DFT results

- single Ag adatom on free-standing pristine monolayer 1H-WSe2 under 6% biaxial tensile strain: rev-vdW-DF2 on r2SCAN+rVV10 geometries (remark: not checked against measurements) penetration barrier through the sheet from the landing site 1.77 eV
- one Hf atom on free-standing graphene with a four-atom hole (one C and its three neighbours): HSE06+rVV10 on r2SCAN+rVV10 geometries (remark: not checked against measurements; leaving the opening costs more) penetration barrier through the sheet from the landing site 0.26 eV
- single Ca atom on suspended monolayer h-BN with a six-atom nanopore (one ring missing), 6 rim atoms each saturated by one H: RPBE on r2SCAN+rVV10 geometries (remark: not checked against measurements) penetration barrier through the sheet from the landing site 1.47 eV
- one Pd atom on free-standing monolayer 1T-PtSe2 with one Se vacancy in the upper face: r2SCAN+rVV10 (remark: not checked against measurements) ΔE‡ for downward passage through the sheet, relative to the landing site on the upper face 3.09 eV, activation energy for passing through the sheet from below, starting from the landing site 1.27 eV
- single Bi atom on free-standing graphene with a C monovacancy whose 3 edge atoms are substituted by N: r2SCAN+rVV10 (remark: not checked against measurements; assumes that the spin changes freely) penetration barrier through the sheet from the landing site 5.64 eV
- one Ca atom on suspended graphene with a tetravacancy of one C and its three nearest neighbours, mono-H-terminated at all 6 rim atoms: RPBE on r2SCAN+rVV10 geometries (remark: not checked against measurements; leaving the opening costs more) penetration barrier through the sheet from the landing site 0.58 eV
- single Ti atom on freestanding monolayer 1H-MoTe2 with a V_Mo defect: RPBE on r2SCAN+rVV10 geometries (remark: not checked against measurements; the top is a crossing of two electronic states; a trap on the path costs more to leave; leaving the opening costs more) penetration barrier through the sheet from the landing site 0.12 eV
- lone Nb atom on a substrate-free pristine 1H-MoS2 single layer: rev-vdW-DF2 on r2SCAN+rVV10 geometries (remark: not checked against measurements; a trap on the path costs more to leave; assumes that the spin changes freely) penetration barrier through the sheet from the landing site 1.94 eV
- single Ag atom on free-standing monolayer 1H-MoSe2 with one Se of the top layer substituted by O: RPBE on r2SCAN+rVV10 geometries (remark: not checked against measurements) ΔE‡ for downward passage through the sheet, relative to the landing site on the upper face 4.44 eV, activation energy for passing through the sheet from below, starting from the landing site 4.49 eV
- one manganese atom on a free-standing graphene sheet with a double-vacancy defect: rev-vdW-DF2 on r2SCAN+rVV10 geometries (remark: not checked against measurements; leaving the opening costs more) penetration barrier through the sheet from the landing site 0.24 eV
- one Ni atom on free-standing pristine monolayer h-BN, at 2% biaxial tension: r2SCAN+rVV10 (remark: not checked against measurements) penetration barrier through the sheet from the landing site 4.76 eV
- single Cu adatom on free-standing monolayer h-BN with one B monovacancy under 4% biaxial tensile strain: RPBE on r2SCAN+rVV10 geometries (remark: not checked against measurements; leaving the opening costs more) penetration barrier through the sheet from the landing site 0.39 eV